First-principles data

one-shot HSE06 on r2SCAN+rVV10 orbitals and geometries predicts that a vacuum-separated Hf<sub>0.5</sub>Zr<sub>0.5</sub>O<sub>2</sub> (010) slab containing 6 cation layers and constructed from the monoclinic structure (space group P21/c) (27 Å² in-plane cell with alternate Hf and Zr layers, 2 O replaced by 2 × 2 F at each of the two surfaces) (remark: not checked against measurements; the k-mesh can miss a band edge) has a depth of the bulk conduction band minimum below the higher of the two surface vacuum levels of 4.33 eV and a χ (bulk CBM, lower-E<sub>vac</sub> side) of 3.50 eV.

one-shot HSE06 on r2SCAN+rVV10 orbitals and geometries predicts that a t-HfO<sub>2</sub> (112) slab in vacuum (P42/nmc, 8 cation layers) (HCl adsorbed on both surfaces at 3 per 36 Å² each, indexed to lattice parameters 3.6, 3.6 and 5.2 Å) (remark: not checked against measurements; it may have no barrier to the lower form; sensitive to the arrangement of H; only metastable; the k-mesh can miss a band edge) has a depth of the bulk conduction band minimum below the higher of the two surface vacuum levels of 3.35 eV and a χ (bulk CBM, lower-E<sub>vac</sub> side) of 3.20 eV.

one-shot HSE06 on r2SCAN+rVV10 orbitals and geometries gives a Pca2_1 ZrO<sub>2</sub> (010) slab in vacuum (2 cation layers) (bare slab, polar direction along c) (remark: not checked against measurements; it may have no barrier to the lower form; only metastable; the k-mesh can miss a band edge) a depth of the bulk conduction band minimum below the mean vacuum level of the two faces of 2.32 eV.